formula & symmetry & case & theory & result \\
\hline
tetragonal CuTiH & P4/nmm & - & r²SCAN & mass density 6.11 g/cm^3; energy above the convex hull of competing phases 41 meV/atom; E$_{coh}$ per atom 3.93 eV per atom; density of states at the Fermi energy 0.41 per eV per atom \\
orthorhombic ZrI$_{2}$Cl & Cmcm & - & r2SCAN+rVV10 & mass density 4.55 g/cm^3; energy above the convex hull of competing phases 9 meV/atom; E$_{coh}$ per atom 3.99 eV per atom; density of states at the Fermi energy 0.20 per eV per atom \\
rhombohedral MoCa$_{2}$SrO$_{6}$ & R3 & non-spin-polarized & r²SCAN & mass density 4.22 g/cm^3; E$_{coh}$ per atom 5.72 eV per atom \\
rhombohedral CuRuLa$_{2}$I & R3m & - & r²SCAN & mass density 6.77 g/cm^3; energy above the convex hull of competing phases 28 meV/atom; E$_{coh}$ per atom 4.56 eV per atom; density of states at the Fermi energy 0.66 per eV per atom \\